Computed values

compound	space group	functional	calculated band gap [eV]
lutetium orthotantalate	No. 4	HSE06	4.8
YZrF7	P21/m	r²SCAN	6.8